DFT results

Task: estimate the TM result for the (110) facet of Ta-Nb-W-Mo compound TaNbWMo [P4mm, #99] (6.8 Å thick).
Answer: work function 4.8 eV